Compound & Symmetry & System & Method & Remark & Result \\
\hline
TiN & #225 & in tension along [211], other stresses relaxed & r2SCAN & - & deformation energy ΔE at 15% strain in tension 228.8 meV atom⁻¹; deformation energy ΔE at 17.5% strain in tension 286.7 meV atom⁻¹; deformation energy ΔE at 20% strain in tension 342.4 meV atom⁻¹ \\
reaction Ru(acac)2(CO)2* → Ru(acac)2(CO)* + CO* on Ru/Si-terminated CsCl-type RuSi(110) & - & acac: acetylacetonate & RPBE//rev-vdW-DF2 & the reactant is unbound in this method, so this means little & reaction barrier measured from the adsorbed reactant 0.60 eV \\
α-Al$_{2}$O$_{3}$ & - & oxygen interstitial (O$_\text{i}$), in its lowest form at each charge & DD-r²SCAN & not checked against measurements & relaxation volume ΔV$_{rel}$ of the 0 charge state 7.5 Å3; slope of the defect formation energy versus biaxial strain in the (001) plane (tensile positive) for charge state 0 -234 meV/%; minimum ∂E$_{form}$/∂ε over orientations, uniaxial tension along [100] with lateral relaxation, charge state 0 -105 meV/%; highest slope of formation energy vs. tensile strain among defect orientations, uniaxial stress along [100], charge 0 -38 meV/% \\
clean Co(0001) & - & reaction [C2H5O]* + Ru(EtCp)2 → EtCp* + [C2H5O]Ru(EtCp) (Ru(EtCp)2 = bis(ethylcyclopentadienyl)ruthenium) at a full inhibitor layer of ethanol (bound by EtOH → C2H5O* + ½ H2; 5.4 per nm²), less one molecule per cell,, 1.47 nm² cell & r²SCAN+rVV10 & not checked against measurements; a lower path may exist; from a constrained structure, not a true saddle; the reference layer relaxed to a lower form & saddle-point energy relative to the isolated reactants 3.35 eV; E$_{a}$ from the adsorbed state 3.95 eV \\
the reaction BCl3* → BCl2* + Cl* on Rh(111) & - & - & harmonic transition-state theory on RPBE//rev-vdW-DF2 & - & log10 of the forward rate constant in s⁻¹ at 200 °C 12.7; log10 of the forward rate constant in s⁻¹ at 300 °C 12.7; log10 of the forward rate constant in s⁻¹ at 400 °C 12.7; base-10 logarithm of the per-site reverse rate constant in s⁻¹ at 300 °C and unit coverages 6.0; log10 of the reactive sticking probability at 300 °C -3.7 \\
In$_{2}$O$_{3}$ in the amorphous state & - & In atom (neighbours O at 2.04, 2.06, 2.12, 2.19 and 2.43 Å; nearest metal In at 3.13 Å; 2.64 Å from the defect) at an O vacancy (charge +2; the missing O was bonded to 4 In; nearest metals In at 2.5 Å, In at 2.6 Å, In at 2.6 Å, In at 2.8 Å and In at 3.3 Å) & r2SCAN & such values missed their lab check, which had only other elements; a learned potential made the glass & nuclear quadrupole interaction constant C_Q(¹¹⁵In) -319 MHz; quadrupolar asymmetry 0.76 \\
clean Si(001) 2×1 & - & reaction Si3H8(g) → Si2H5* + SiH3* (dissociative adsorption; the two halves go to facing atoms of two dimer rows) at whichever two nearby dimer atoms give the lowest path (bare Si and bare Si), 2.36 nm² cell & RPBE//r²SCAN+rVV10 & not checked against measurements; a state with two lone dangling bonds may have a lower, spin-polarized form & reaction energy with the separated reactants as the zero of energy, to the product -1.18 eV \\
isolated neutral Co–Bi atom pair & - & lowest electronic state found, spin-unrestricted & scalar-relativistic r²SCAN & - & N↑ − N↓ at 1.4 Å separation 2; N↑ − N↓ at 1.5 Å separation 4; N↑ − N↓ at 1.6 Å separation 0.00; N↑ − N↓ at 2.2 Å separation 4 \\
otherwise unpassivated Si(001)-(2×1) with Ge in the topmost layer & - & reaction PH* → P* + H* (decomposition of an adsorbed fragment; the group's H moves to a surface Ge atom that is bonded to its site) bridging neighbouring atoms of two dimers in one row (Ge and Ge), 2.36 nm² cell & RPBE//r²SCAN+rVV10 & not checked against measurements; the surface rearranged as it relaxed & reaction energy for forming the product at the most favourable site found -0.71 eV \\
gaseous CH2FCH2 & - & name: 2-fluoroethyl radical & ωB97X-D3(BJ) & - & minimum Hirshfeld group charge q(CH$_{2}$) 0.02 e; highest Hirshfeld charge on any CH$_{2}$ group 0.11 e; Hirshfeld charge of the fluorine atom -0.13 e; lowest Hirshfeld spin population among the CH$_{2}$ groups 0.14; highest Hirshfeld spin population among the CH$_{2}$ groups 0.85; Hirshfeld spin density on F 0.01 \\
HNMe2 adsorbed on dried amorphous SiO2, with strained, exposed Si and 1.4 free OH per nm² & - & coverage 0.69 per nm², intact & HSE06-D3//r²SCAN+rVV10 & the same calculation in r2SCAN+rVV10 missed its lab check; one small patch, and a learned potential made the glass; the surface is metastable, as it has a lower form & ΔE$_{ads}$ (negative means binding) -1.96 eV \\
Zr single atom on a free-standing 1H-MoS$_{2}$ monolayer with a single O-for-S substitution in the top S layer & - & where it lands from above, in a periodic sheet of 81 atoms & HSE06+rVV10 on r²SCAN+rVV10 geometries & - & top filled electronic level, measured from the vacuum level on the side where the atom sits -4.56 eV; E$_{LUMO}$ vs. vacuum level on the side with the atom -3.82 eV \\
[Sn(OH)$_{3}$(H$_{2}$O)$_{3}$]⁺(aq) & - & octahedral, singlet & ωB97M-V/SMD//B3LYP-D4 with 12 explicit outer waters & a structure keeps a stray imaginary mode & average combined charge of the outer solvating waters in the intrinsic atomic orbital scheme 0.37 e \\
reaction Ni(CO)4* → Ni(CO)3* + CO* on Al/Ni-terminated NiAl(110) precovered with 4.3 CO per nm² & - & 0.94 nm² cell & harmonic transition-state theory on optB88-vdW//rev-vdW-DF2 & the same calculation in rev-vdW-DF2 missed its lab check on clean surfaces' barriers; an adsorbed state may be short-lived; it may split as it lands; may be too fast, as any rise to the separated fragments isn't counted & log10 of the forward rate constant in s⁻¹ at 200 °C 11.5; log10 of the forward rate constant in s⁻¹ at 300 °C 11.7; log10 of the forward rate constant in s⁻¹ at 400 °C 11.9 \\
amorphous InGaZnO4 of low density (5.53 g/cm³) & - & Ga atom (bonded to 5 O; 3.74 Å from the defect) at an O vacancy (charge 0; the missing O was bonded to 2 In and 1 Ga; nearest metals Ga at 1.2 Å, In at 1.8 Å, In at 2.6 Å, Ga at 3.3 Å and Zn at 3.6 Å) & LAK on r²SCAN geometries & such values missed their lab check; a learned potential made the glass; the sign means little, as η is near 1 & ⁷¹Ga NMR quadrupolar coupling parameter C_Q 7.4 MHz \\
reaction HCOOH* + Cl* → HCOO* + HCl* on Mo(110) precovered with 5.3 Cl per nm² & - & 1.12 nm² cell & optB88-vdW//rev-vdW-DF2 & not checked against measurements; the layer rearranges into a higher form than its reference, and a lower one may exist; an adsorbed state may be short-lived & reaction energy relative to isolated adsorbed species, without coadsorbate interactions 0.57 eV \\